Computed values

Compound, Space group, Case, Functional, Surface energy σ [J/m2]
Dy5Sb2(151) surface, Cmcm, -, r²SCAN+rVV10, 1.15
In2Sb4Se9(0001) surface, P-3c1, -, r²SCAN+rVV10, 0.21
Zn2InSbO6(11-20) surface, R3, -, r2SCAN meta-GGA, 1.49
HgZn3Se4, Pmn21, (010) surface, r²SCAN+rVV10, 0.41
Ti2WB2, P4/mbm, (111) surface, r2SCAN meta-GGA, 3.27
BaMg5Al2(001) surface, Immm, -, r2SCAN meta-GGA, 0.77
Ca3CdO4, Imm2, (100) surface, r2SCAN meta-GGA, 0.87
La2MgMnO6(10-14) surface, R-3, -, r²SCAN+U, 1.33